{"compound": "CmPt2", "space_group": "Fd-3m", "system": "neutral Cm-on-Pt antisite, 24-atom cell", "method": "PBEsol", "average outward relaxation of the first-neighbor shell around the defect [Å]": 0.015, "maximum host-atom displacement [Å]": 0.141}
{"compound": "RuRh3", "space_group": "Pm-3m", "system": "neutral Ru vacancy, 32-atom cell", "method": "r2SCAN", "average outward relaxation of the first-neighbor shell around the defect [Å]": -0.001, "maximum host-atom displacement [Å]": 0.002}
{"compound": "Y5InSe4", "space_group": "I4/m", "system": "neutral Y vacancy (next to 1 In and 5 Se), 30-atom cell", "method": "r2SCAN", "average outward relaxation of the first-neighbor shell around the defect [Å]": 0.000, "maximum host-atom displacement [Å]": 0.174}
{"compound": "Pd9GaSn2", "space_group": "I4mm", "system": "neutral Sn vacancy (site 2 of 2), 24-atom cell", "method": "r2SCAN", "average outward relaxation of the first-neighbor shell around the defect [Å]": -0.025, "maximum host-atom displacement [Å]": 0.095}
{"compound": "AlHf₃C₂ MAX phase", "system": "neutral hafnium vacancy (VHf) (6-fold site), 36-atom supercell", "method": "r2SCAN", "average outward relaxation of the first-neighbor shell around the defect [Å]": 0.147, "maximum host-atom displacement [Å]": 0.149}
{"compound": "Zr2CoAl8", "space_group": "P4/mmm", "system": "neutral Al vacancy (site 2 of 3), 33-atom cell", "method": "r2SCAN", "average outward relaxation of the first-neighbor shell around the defect [Å]": -0.028, "maximum host-atom displacement [Å]": 0.052}
{"compound": "orthorhombic Sc₄As₃S", "space_group": "#65", "system": "neutral sulfur vacancy (VS), 32-atom supercell", "method": "r2SCAN", "average outward relaxation of the first-neighbor shell around the defect [Å]": 0.060, "maximum host-atom displacement [Å]": 0.064}
{"compound": "hexagonal InAuMg", "space_group": "#189", "system": "neutral gold vacancy (VAu) (next to 3 In and 6 Mg), 27-atom supercell", "method": "r2SCAN", "average outward relaxation of the first-neighbor shell around the defect [Å]": -0.006, "maximum host-atom displacement [Å]": 0.299}
{"compound": "triclinic AlGa₅PSb₅", "space_group": "#1", "system": "neutral antimony vacancy (VSb) (site 3 of 5), 24-atom supercell", "method": "r2SCAN", "average outward relaxation of the first-neighbor shell around the defect [Å]": -0.289, "maximum host-atom displacement [Å]": 0.930}
{"compound": "monoclinic Mo₃W₂TaC₃", "space_group": "#8", "system": "neutral molybdenum vacancy (VMo) (site 2 of 3), 27-atom supercell", "method": "PBEsol", "average outward relaxation of the first-neighbor shell around the defect [Å]": -0.039, "maximum host-atom displacement [Å]": 0.061}
{"compound": "tetragonal AgScLa₂", "space_group": "#99", "system": "neutral silver vacancy (VAg), 32-atom supercell", "method": "r2SCAN", "average outward relaxation of the first-neighbor shell around the defect [Å]": -0.063, "maximum host-atom displacement [Å]": 0.131}
{"compound": "In4Ga4S3Se5", "space_group": "P3m1", "system": "neutral In vacancy (site 4 of 4), 48-atom cell", "method": "rVV10", "average outward relaxation of the first-neighbor shell around the defect [Å]": -0.078, "maximum host-atom displacement [Å]": 0.960}
{"compound": "cubic CuPdLaCa", "space_group": "#216", "system": "neutral copper-on-palladium antisite defect (CuPd), 32-atom supercell", "method": "r2SCAN", "average outward relaxation of the first-neighbor shell around the defect [Å]": 0.005, "maximum host-atom displacement [Å]": 0.023}
{"compound": "triclinic Pd₂LaMg₁₀", "space_group": "#2", "system": "neutral magnesium-on-palladium antisite defect (MgPd), 26-atom supercell", "method": "r2SCAN", "average outward relaxation of the first-neighbor shell around the defect [Å]": 0.104, "maximum host-atom displacement [Å]": 0.192}
{"compound": "hexagonal Al₆Pt₄Ca", "space_group": "#187", "system": "neutral platinum-on-calcium antisite defect (PtCa), 66-atom supercell", "method": "r2SCAN", "average outward relaxation of the first-neighbor shell around the defect [Å]": -0.193, "maximum host-atom displacement [Å]": 0.382}
{"compound": "In4Ga3AlSb8", "space_group": "Cm", "system": "neutral In-on-Ga antisite (site 2 of 3), 32-atom cell", "method": "r2SCAN", "average outward relaxation of the first-neighbor shell around the defect [Å]": 0.117, "maximum host-atom displacement [Å]": 0.149}
{"compound": "monoclinic LiH₃NI", "space_group": "#4", "system": "neutral hydrogen vacancy (VH) (site 1 of 3), 24-atom supercell", "method": "r2SCAN+D3(BJ)", "average outward relaxation of the first-neighbor shell around the defect [Å]": 0.016, "maximum host-atom displacement [Å]": 1.035}
{"compound": "orthorhombic AlPd₂Pt", "space_group": "#69", "system": "neutral aluminum-on-palladium antisite defect (AlPd) (12-fold site), 32-atom supercell", "method": "r2SCAN", "average outward relaxation of the first-neighbor shell around the defect [Å]": -0.011, "maximum host-atom displacement [Å]": 0.182}
{"compound": "tetragonal GaPd₃Pt₁₂", "space_group": "#123", "system": "neutral palladium vacancy (VPd) (site 2 of 2), 32-atom supercell", "method": "r2SCAN", "average outward relaxation of the first-neighbor shell around the defect [Å]": -0.047, "maximum host-atom displacement [Å]": 0.081}
{"compound": "trigonal NaK₃P₂O₆F₂", "space_group": "#164", "system": "neutral fluorine vacancy (VF), 42-atom supercell", "method": "HSE06", "average outward relaxation of the first-neighbor shell around the defect [Å]": -0.140, "maximum host-atom displacement [Å]": 0.140}
{"compound": "tetragonal GaTa₅Si₂", "space_group": "#140", "system": "neutral gallium vacancy (VGa), 32-atom supercell", "method": "r2SCAN", "average outward relaxation of the first-neighbor shell around the defect [Å]": -0.036, "maximum host-atom displacement [Å]": 0.067}
{"compound": "orthorhombic BiAg₃Au₄", "space_group": "#51", "system": "neutral gold-on-silver antisite defect (AuAg) (site 1 of 3), 32-atom supercell", "method": "r2SCAN", "average outward relaxation of the first-neighbor shell around the defect [Å]": 0.007, "maximum host-atom displacement [Å]": 0.039}
{"compound": "trigonal Zr₂O", "space_group": "#149", "system": "neutral oxygen vacancy (VO) (site 3 of 5), 36-atom supercell", "method": "r2SCAN", "average outward relaxation of the first-neighbor shell around the defect [Å]": -0.006, "maximum host-atom displacement [Å]": 0.060}
{"compound": "Sc3CoAu2", "space_group": "P4/mmm", "system": "neutral Au-on-Sc antisite (14-fold site), 24-atom cell", "method": "PBEsol", "average outward relaxation of the first-neighbor shell around the defect [Å]": 0.028, "maximum host-atom displacement [Å]": 0.056}
{"compound": "Sc3InAl2N6", "space_group": "P2/m", "system": "neutral Al-on-Sc antisite (site 1 of 2), 24-atom cell", "method": "r2SCAN", "average outward relaxation of the first-neighbor shell around the defect [Å]": -0.080, "maximum host-atom displacement [Å]": 0.118}
{"compound": "trigonal TiHf₂S₂Se₄", "space_group": "#164", "system": "neutral titanium vacancy (VTi), 36-atom supercell", "method": "r2SCAN+D3(BJ)", "average outward relaxation of the first-neighbor shell around the defect [Å]": 0.056, "maximum host-atom displacement [Å]": 0.132}
{"compound": "Ca2Pd2Cu4P5", "space_group": "I4/mmm", "system": "neutral Ca vacancy, 26-atom cell", "method": "r2SCAN", "average outward relaxation of the first-neighbor shell around the defect [Å]": -0.049, "maximum host-atom displacement [Å]": 0.152}
{"compound": "tetragonal VY₂AsO₈", "space_group": "#119", "system": "neutral yttrium vacancy (Vac_{Y}) (site 1 of 2), 36-atom supercell", "method": "r2SCAN", "average outward relaxation of the first-neighbor shell around the defect [Å]": 0.122, "maximum host-atom displacement [Å]": 0.147}
{"compound": "triclinic W₂CuCaO₈", "space_group": "#2", "system": "neutral copper-on-tungsten antisite defect (CuW), 36-atom supercell", "method": "r2SCAN", "average outward relaxation of the first-neighbor shell around the defect [Å]": 0.007, "maximum host-atom displacement [Å]": 0.376}
{"compound": "orthorhombic Co₂Hf₅Sb", "space_group": "#69", "system": "neutral antimony vacancy (VSb), 32-atom supercell", "method": "r2SCAN", "average outward relaxation of the first-neighbor shell around the defect [Å]": 0.011, "maximum host-atom displacement [Å]": 0.086}
{"compound": "trigonal TiNb₂Ba₃O₉", "space_group": "#164", "system": "neutral oxygen vacancy (VO) (next to 2 Nb), 30-atom supercell", "method": "r2SCAN", "average outward relaxation of the first-neighbor shell around the defect [Å]": 0.042, "maximum host-atom displacement [Å]": 0.042}
{"compound": "rhombohedral ZnSiO₃", "space_group": "#155", "system": "neutral silicon vacancy (VSi), 40-atom supercell", "method": "r2SCAN", "average outward relaxation of the first-neighbor shell around the defect [Å]": 0.264, "maximum host-atom displacement [Å]": 0.329}